We ran r2SCAN+rVV10 on the (321) surface plane of V5Ge3 (space group I4/mcm) and found that its surface energy is 2.3 J/m2.